With LDA, we obtain for the (1 0 0) surface of Mo2Ga5 (space group P4/mbm) (13.7 Å film) (remark: doubtful: it includes the strain energy of another functional's geometry) a surface energy per unit area of 1.82 J/m².
With SCAN, we obtain for the (0001) surface of 4H-germanium (space group P63/mmc) (13.1 Å film, hydrogen-capped) a computed bandgap energy of 0.40 eV.